Calculated properties

r2SCAN molecular dynamics gives the recoil ejection of O from the surface of bare α-Al2O3(1-102) (kick along the outward normal to the O atom, which has 3 O-Al bonds to the surface and is outermost, 1.22 nm² cell at 0 K, one trajectory after a recoil of 11.69 eV) a displacement of O along the outward surface normal after 4.62 fs of 0.54 Å, a displacement of O along the outward surface normal after 9.76 fs of 1.07 Å, a displacement of O along the outward surface normal after 14.81 fs of 1.51 Å, a displacement of O along the outward surface normal after 22.38 fs of 2.04 Å, a displacement of O along the outward surface normal after 32.19 fs of 2.56 Å and a displacement of O along the outward surface normal after 44.05 fs of 3.07 Å.
r2SCAN molecular dynamics predicts that the recoil ejection of O from the surface of initially bare TiN(100), then modified (N replaced by O: 2.8 per nm²) (kick along the outward normal to the O atom, which has 5 O-Ti bonds to the surface and lies 0.14 Å below the highest atom, 0.71 nm² cell at 0 K, one trajectory after a recoil of 9.485 eV) has a displacement of O along the outward surface normal after 5.09 fs of 0.54 Å, a displacement of O along the outward surface normal after 10.43 fs of 1.08 Å, a displacement of O along the outward surface normal after 15.27 fs of 1.52 Å, a displacement of O along the outward surface normal after 21.95 fs of 2.05 Å, a displacement of O along the outward surface normal after 30.11 fs of 2.58 Å and a displacement of O along the outward surface normal after 38.32 fs of 3.02 Å.
r2SCAN molecular dynamics predicts that the recoil ejection of O from the surface of fluorinated monoclinic HfO2(001), with 7.6 bridging F per nm² (PKA: O with 2 O–Hf bonds to the surface, depth from topmost atom: 0.21 Å, E_PKA = 10.74 eV, direction: outward normal, cell: 1.06 nm², temperature: 0 K, one trajectory) has a displacement of O along the outward surface normal after 4.87 fs of 0.54 Å, a displacement of O along the outward surface normal after 10.62 fs of 1.07 Å, a displacement of O along the outward surface normal after 16.82 fs of 1.50 Å, a displacement of O along the outward surface normal after 26.09 fs of 2.03 Å, a displacement of O along the outward surface normal after 37.24 fs of 2.55 Å and a displacement of O along the outward surface normal after 50.46 fs of 3.06 Å.